Computed values

According to ωB97X-D3(BJ), the transition state of the gas-phase protolysis Pt(CH3)3Cp + HCl → Pt(CH3)2CpCl + CH4 (reaction step 1 of 2 on the singlet potential energy surface) has a Pt-C distance (bond that the reaction breaks) of 2.29 Å, a Pt-C Mayer bond order (bond that the reaction breaks) of 0.52, a H-Cl distance (bond that the reaction breaks) of 1.93 Å, a H-Cl Mayer bond order (bond that the reaction breaks) of 0.33, a Pt-Cl distance (bond that the reaction forms) of 3.33 Å and a Pt-Cl Mayer bond order (bond that the reaction forms) of 0.16.
According to ωB97X-D3(BJ), the reactant complex of the gas-phase ligand exchange Pt(MeCp)(CH3)3 + AlCl3 → Pt(CH3)3Cl + Al(MeCp)Cl2 (singlet state) has a Pt-C distance (bond that the reaction breaks) of 2.33 Å, a Pt-C Mayer bond order (bond that the reaction breaks) of 1.11, a Al-Cl distance (bond that the reaction breaks) of 2.11 Å, a Al-Cl Mayer bond order (bond that the reaction breaks) of 1.16, a Pt-Cl distance (bond that the reaction forms) of 5.25 Å and a Pt-Cl Mayer bond order (bond that the reaction forms) of 0.00.